LaLuCO in R3m; PW91 (remark: doubtful: it includes the strain energy of another functional's geometry); formation energy: -1.58 eV per atom
hexagonal Al2 B1 N3 in No. 186; DFT-LDA (remark: doubtful: it includes the strain energy of another functional's geometry); formation energy: -1.43 eV per atom
tetragonal Mn1 Na2 Ni1 O4 in No. 119; DFT (PBEsol); formation energy: -1.36 eV per atom
tetragonal S2 Se2 Te1 Zn5 in No. 107; DFT (PBE) (remark: doubtful: it includes the strain energy of another functional's geometry); formation energy: -0.41 eV per atom
orthorhombic Co1 Mn1 Pt2 in No. 47; MACE-MPA-0 (machine-learned potential); formation energy: -0.24 eV per atom
orthorhombic Co1 Mg1 O2 in No. 31; DFT (PBE); formation energy: -1.64 eV per atom
ScReC2 in P63/mmc; PET-OMat-S (machine-learned potential); formation energy: -0.39 eV per atom
CdSnS2 in P4mm; rVV10; formation energy: -0.39 eV per atom
cubic K2 Nb1 O6 Ta1 in No. 225; r2SCAN meta-GGA (remark: doubtful: it includes the strain energy of another functional's geometry); formation energy: -2.88 eV per atom
CdPbSi in P63/mmc; DFT (PBEsol); formation energy: 0.38 eV per atom
trigonal Ga1 Ge1 S5 Sb1 Sn1 in No. 156; rVV10; formation energy: -0.46 eV per atom
rhombohedral Al1 Ga5 Sb6 in No. 146; DFT (PBEsol); formation energy: -0.11 eV per atom
trigonal Al1 Cu2 Ga1 O4 in No. 164; DFT (PBE); formation energy: -1.66 eV per atom
tetragonal Au1 Br6 Cs2 Sb1 in No. 123; PBE+D3(BJ) (remark: doubtful: it includes the strain energy of another functional's geometry); formation energy: -1.18 eV per atom
tetragonal Al1 N4 Sc2 Y1 in No. 139; DFT (PBEsol); formation energy: -1.69 eV per atom
cubic Fe1 Pd1 in No. 221; r2SCAN meta-GGA (remark: not the ground state); formation energy: -0.02 eV per atom